ordered GeSe0.75S0.25 (P-1), Ru_i, ordered alloy by DD-RSH-CAM (remark: a lower state may be missing; a charge may not be stable; this method missed its lab check on levels) => zero-phonon energy for electron capture at a centre of charge +1 0.75 eV, Franck–Condon relaxation energy on electron trapping by the +1 charge state 0.25 eV, average phonon energy ⟨ħω⟩ for electron trapping at a defect of charge +1 21 meV, Huang–Rhys factor (lower bound) for electron capture in the +1 charge state 12.0, classical barrier for nonradiative electron capture in the +1 charge state 0.24 eV, emission maximum assuming radiative electron capture by a center of charge +1 0.49 eV
zircon (ZrSiO4), Bi_Si by r²SCAN with HSE06 band edges (remark: this method missed its lab check on levels) => zero-phonon energy for electron capture at a centre of charge 0 3.63 eV, Franck–Condon relaxation energy on electron trapping by the 0 charge state 0.96 eV, average phonon energy ⟨ħω⟩ for electron trapping at a defect of charge 0 73 meV, Huang–Rhys factor (lower bound) for electron capture in the 0 charge state 13.1, classical barrier for nonradiative electron capture in the 0 charge state 1.87 eV, photoluminescence linewidth at room temperature for recombination of a conduction-band electron with the defect in charge state 0 0.66 eV
Al2SbAs (P-4m2), Ta on Al's site, an ordered alloy by HSE06 => zero-phonon energy for electron capture at a centre of charge +1 0.76 eV, Franck–Condon relaxation energy on electron trapping by the +1 charge state 0.12 eV, average phonon energy ⟨ħω⟩ for electron trapping at a defect of charge +1 32 meV, Huang–Rhys factor (lower bound) for electron capture in the +1 charge state 3.7, classical barrier for nonradiative electron capture in the +1 charge state 0.85 eV, emission maximum assuming radiative electron capture by a center of charge +1 0.64 eV
ordered Hf0.5Zr0.5O2 (Cmmm), Cu_Hf by r²SCAN with HSE06 band edges (remark: this method missed its lab check on levels) => zero-phonon energy for electron capture at a centre of charge -1 3.46 eV, Franck–Condon relaxation energy on electron trapping by the -1 charge state 0.90 eV, average phonon energy ⟨ħω⟩ for electron trapping at a defect of charge -1 66 meV, Huang–Rhys factor (lower bound) for electron capture in the -1 charge state 13.6, classical barrier for nonradiative electron capture in the -1 charge state 1.82 eV, photoluminescence linewidth at room temperature for recombination of a conduction-band electron with the defect in charge state -1 0.62 eV
ScAl7N8 (Cm), Er on Sc's site, an ordered alloy by HSE06 => zero-phonon energy for electron capture at a centre of charge +1 4.90 eV, Franck–Condon relaxation energy on electron trapping by the +1 charge state 0.76 eV, average phonon energy ⟨ħω⟩ for electron trapping at a defect of charge +1 72 meV, Huang–Rhys factor (lower bound) for electron capture in the +1 charge state 10.6, classical barrier for nonradiative electron capture in the +1 charge state 5.63 eV, emission maximum assuming radiative electron capture by a center of charge +1 4.14 eV
cristobalite-like germanium diselenide (I-42d), Ru_Ge by DD-RSH-CAM (remark: a lower state may be missing) => E_ZPL (hole capture, initial charge -1) 1.54 eV, relaxation energy E_rel (hole capture, initial charge -1) 0.46 eV, avg. phonon energy (h⁺ capture at q = -1) 19 meV, HR factor S, lower limit (h⁺ capture, charge state -1) 23.4, classical barrier height E_b for nonradiative h⁺ capture at q = -1 0.65 eV, PL peak position for radiative hole capture by the -1 charge state 1.09 eV
ordered Mg0.125Zn0.875Se (F-43m), Pb_Zn, ordered compound, not a random alloy, Wyckoff site 4b, 4 × Se at d_avg = 2.47 Å by DD-RSH-CAM => zero-phonon energy for electron capture at a centre of charge +1 1.80 eV, Franck–Condon relaxation energy on electron trapping by the +1 charge state 0.32 eV, average phonon energy ⟨ħω⟩ for electron trapping at a defect of charge +1 24 meV, Huang–Rhys factor (lower bound) for electron capture in the +1 charge state 13.3, classical barrier for nonradiative electron capture in the +1 charge state 1.76 eV, emission maximum assuming radiative electron capture by a center of charge +1 1.49 eV
ordered In0.5Al0.5P (P-4m2), Cr_i by r²SCAN with HSE06 band edges (remark: a lower state may be missing; a charge may not be stable) => zero-phonon energy for electron capture at a centre of charge +2 1.99 eV, Franck–Condon relaxation energy on electron trapping by the +2 charge state 0.18 eV, average phonon energy ⟨ħω⟩ for electron trapping at a defect of charge +2 39 meV, Huang–Rhys factor (lower bound) for electron capture in the +2 charge state 4.6, classical barrier for nonradiative electron capture in the +2 charge state 4.57 eV, photoluminescence linewidth at room temperature for recombination of a conduction-band electron with the defect in charge state +2 0.25 eV
luzonite Ga0.75Al0.25As (P-43m), Pt_i, ordered alloy by DD-RSH-CAM (remark: a lower state may be missing; this method missed its lab check on levels) => zero-phonon energy for electron capture at a centre of charge +1 1.65 eV, Franck–Condon relaxation energy on electron trapping by the +1 charge state 0.18 eV, average phonon energy ⟨ħω⟩ for electron trapping at a defect of charge +1 24 meV, Huang–Rhys factor (lower bound) for electron capture in the +1 charge state 7.6, classical barrier for nonradiative electron capture in the +1 charge state 2.94 eV, emission maximum assuming radiative electron capture by a center of charge +1 1.47 eV
cubic scandia (Ia-3), Bi_Sc, substitutional site 8a, coordination number 6 with O ligands, mean bond length at the site 2.12 Å by r²SCAN with HSE06 band edges => zero-phonon energy for electron capture at a centre of charge +2 3.72 eV, Franck–Condon relaxation energy on electron trapping by the +2 charge state 1.25 eV, average phonon energy ⟨ħω⟩ for electron trapping at a defect of charge +2 76 meV, Huang–Rhys factor (lower bound) for electron capture in the +2 charge state 16.5, classical barrier for nonradiative electron capture in the +2 charge state 1.23 eV, photoluminescence linewidth at room temperature for recombination of a conduction-band electron with the defect in charge state +2 0.76 eV
hexagonal La2O3 (P-3m1), Bi on La's site by r²SCAN with HSE06 band edges => E_ZPL (hole capture, initial charge -2) 3.69 eV, relaxation energy E_rel (hole capture, initial charge -2) 1.08 eV, avg. phonon energy (h⁺ capture at q = -2) 35 meV, HR factor S, lower limit (h⁺ capture, charge state -2) 30.5, classical barrier height E_b for nonradiative h⁺ capture at q = -2 1.57 eV, emission linewidth at room temperature for hole capture by the -2 charge state 0.60 eV
Al7BN8 (Cm), Be_Al, ordered compound, not a random alloy, Wyckoff site 4b, 4 × N at d_avg = 1.90 Å by r²SCAN with HSE06 band edges (remark: this method missed its lab check on levels) => zero-phonon energy for electron capture at a centre of charge 0 3.61 eV, Franck–Condon relaxation energy on electron trapping by the 0 charge state 1.30 eV, average phonon energy ⟨ħω⟩ for electron trapping at a defect of charge 0 69 meV, Huang–Rhys factor (lower bound) for electron capture in the 0 charge state 18.9, classical barrier for nonradiative electron capture in the 0 charge state 1.02 eV, photoluminescence linewidth at room temperature for recombination of a conduction-band electron with the defect in charge state 0 0.76 eV